{"compound": "Ca2Rh2Ag", "space_group": "C2/m", "method": "DFT-r2SCAN", "lattice constant a [Å]": 7.012, "lattice constant b [Å]": 8.626, "c lattice constant [Å]": 4.583, "ρ [g/cm3]": 6.229, "average nearest-neighbor distance [Å]": 2.708, "avg. distance from Rh to its 10 NNs [Å]": 2.910}
{"compound": "cubic antiperovskite Mg3NSb", "system": "at 6 GPa", "method": "DFT-r2SCAN", "lattice constant a [Å]": 4.253, "ρ [g/cm3]": 4.505, "average nearest-neighbor distance [Å]": 2.303, "shortest Sb nearest-neighbour distance [Å]": 3.007, "distance from Sb to its farthest first-shell neighbor [Å]": 3.007, "relative volume change [%]": -5.877}
{"compound": "Sr2CdSb2", "space_group": "Cmc21", "system": "+0.5% uniaxial strain along [001]", "method": "DFT-HSE06", "lattice constant a [Å]": 4.764, "lattice constant b [Å]": 17.92, "c lattice constant [Å]": 8.006, "ρ [g/cm3]": 5.162, "average nearest-neighbor distance [Å]": 3.069, "shortest Sb nearest-neighbour distance [Å]": 2.870}
{"compound": "Mg2Ni3In", "space_group": "R-3m", "method": "DFT-r2SCAN", "lattice constant a [Å]": 5.046, "c lattice constant [Å]": 12.27, "ρ [g/cm3]": 6.252, "average nearest-neighbor distance [Å]": 2.635}
{"compound": "Ba6ZrO8", "space_group": "Fm-3m", "method": "DFT-r2SCAN", "lattice constant a [Å]": 10.77, "ρ [g/cm3]": 5.543, "average nearest-neighbor distance [Å]": 2.445}
{"compound": "Cd3ZnS2Se2", "space_group": "R3m", "method": "DFT-HSE06", "lattice constant a [Å]": 4.170, "c lattice constant [Å]": 41.02, "ρ [g/cm3]": 5.039, "average nearest-neighbor distance [Å]": 2.501}
{"compound": "cubic perovskite SrFeO3", "space_group": "Pm-3m", "method": "DFT-r2SCAN", "lattice constant a [Å]": 3.828, "ρ [g/cm3]": 5.670, "average nearest-neighbor distance [Å]": 2.072, "shortest O nearest-neighbour distance [Å]": 1.914, "distance from O to its farthest first-shell neighbor [Å]": 1.914, "lab value": "a = 3.869 Å (perovskite type), density 5.488 g/cm³ (perovskite, from unit-cell volume)"}
{"compound": "YAlCO", "space_group": "R-3m", "method": "DFT-HSE06", "lattice constant a [Å]": 3.452, "c lattice constant [Å]": 30.86, "ρ [g/cm3]": 4.502, "average nearest-neighbor distance [Å]": 2.035}